TiI4 adsorbate on a C54-type TiSi2(111) slab with Si termination and 8.8 preadsorbed CH3 per nm², 1.36 nm² cell | rev-vdW-DF2 (remark: the surface itself rearranges; may include a further rebuilding of the surface) | longest intra-adsorbate Ti-I bond length 2.59 Å